Crystal, Space group, Case, Functional, Remark, Result
AlH(CH3)2Cl adsorbed on Al-terminated Ni2Al3(10-11), -, -, optB88-vdW//rev-vdW-DF2, the same calculation in rev-vdW-DF2 missed its lab check, "formation energy relative to Al(s), CH4(g), HCl(g) and H2(g) -2.29 eV"
Ge(100)-(2×1) with the dangling bond of every dimer atom saturated by one H, -, "surface Ge atom (bonded to 3 Ge, and to O of the adsorbate; 0.1 Å below the adsorbate-free surface's top heavy atom) beside reacted O3 (turned into HO3 (with H from the slab, on Ge)), coverage 0.78 per nm²", r2SCAN ΔSCF on r2SCAN+rVV10 geometries, a 3p hole stands in for the 3d one; other products may be lower, "Ge 3d5/2 core-level binding energy (CLBE, from the surface's pre-adsorption vacuum level, aligned to one measured peak) 34.12 eV; germanium 3d5/2 core-electron binding energy shift (ΔCEBE) from the same level in the substrate 0.47 eV; ΔBE_initial(Ge 3d5/2) vs. substrate peak 0.24 eV; final-state contribution to the Ge 3d5/2 core-level shift relative to the substrate peak 0.23 eV"
a-Sc2O3, -, one Kr atom, transition-state theory on r2SCAN on r2SCAN+rVV10 geometries, "not checked against measurements; a learned potential made the glass; uncertain by an order of magnitude or more; a real film may be far more permeable; in some cells a lower path may be missing, or counted from a lower form of the glass, or one of the path's saddles is unconfirmed, so the barrier may be too low", "log10 P (P in mol m⁻¹ s⁻¹ Pa⁻¹, dilute gas, 25 °C, median of 5 cells) -120.4; log10 P (P in mol m⁻¹ s⁻¹ Pa⁻¹, dilute gas, 200 °C, median of 5 cells) -81.1; log10 P (P in mol m⁻¹ s⁻¹ Pa⁻¹, dilute gas, 400 °C, median of 5 cells) -61.3"
zinc-blende GaAs, F-43m, "S on As's site next to a vacancy of Ga, charge 0, C3v symmetry", RPBE at r2SCAN's lattice, the ground state's spin is unsure; another spin is lower in r2SCAN, "⟨d(S–Ga)⟩ (defect S, 3 neighbors, 64-site cell, 1 k-point) 2.384 angstrom"
"gallium zinc oxide (amorphous, 1 Ga per 1 Zn)", -, "Zn atom (with a share of the trapped electrons; neighbours O at 1.96, 2.08 and 2.09 Å; nearest metal Zn at 2.39 Å; 1.78 Å from the defect) at an O vacancy holding one H (charge -1; as H on metal; the missing O was bonded to 1 Ga and 3 Zn; nearest metals Zn at 1.7 Å, Ga at 1.7 Å, Zn at 1.8 Å, Zn at 2.1 Å and Zn at 3.7 Å)", HSE06 ΔSCF on r2SCAN geometries, "not checked against measurements; a learned potential made the glass; it may ionize in a larger cell; metals trap two of the electrons; without the cell's charged background, about 0.2 eV higher per unit of positive charge", ΔEB(Zn 2p) with respect to the pristine-film Zn average -0.81 eV
incoming I atom adsorbed on Ir(111) with 5.8 I per nm² already on the surface, -, 1.03 nm² cell, rev-vdW-DF2, -, net Bader charge of the adsorbate 0.06 e; ΔΦ (after minus before adsorption) 0.14 eV; highest harmonic wavenumber of the adsorbate 130 1/cm
gaseous CoMe(CO)3, -, name: tricarbonyl(methyl)cobalt, ωB97M-V//ωB97X-D3(BJ), "not checked against measurements; unsure, as CCSD(T) disagrees; the double hybrid and the other functionals disagree; a ground state's spin is unsure", vertical IP 7.48 eV; IP_ad 7.05 eV
"indium zinc oxide (amorphous, 1 In per 2 Zn)", -, "Zn atom (bonded to 4 O; 3.69 Å from the defect) at interstitial H (charge -1; as H on metal; nearest metals Zn at 1.8 Å, In at 1.9 Å, In at 2.3 Å, Zn at 2.8 Å and Zn at 3.2 Å)", r²SCAN, such values missed their lab check; a learned potential made the glass; usually not the lowest form at this charge; includes a lasting rearrangement of the glass, C_Q (e²qQ/h) of ⁶⁷Zn 16.8 MHz; asymmetry ηQ of the quadrupole coupling tensor 0.87